First-principles data

formula, symmetry, theory, remark, result
PtCu2Au2, Cmmm, DFT-r2SCAN, elastically unstable, elastic constant (C44) -25.2 GPa; elastic constant (C55) 36.2 GPa; elastic constant (C66) 62.1 GPa
Ti4Au2CN, P-3m1, DFT-r2SCAN, -, absorption of a small sphere in water (400 to 700 nm) 16 μm²/μm³; absorption of a small sphere in water (700 to 1350 nm) 4.9 μm²/μm³
Au6CuMn, C2/m, DFT-r2SCAN, -, computed band gap with spin-orbit coupling 0.00 eV
Nb2Cr2BaO11, C2, r2SCAN+U, -, mean Bader charge (Ba) 1.69 e; mean Bader charge (Cr) 2.13 e; mean Bader charge (Nb) 2.91 e; mean Bader charge (O) -1.07 e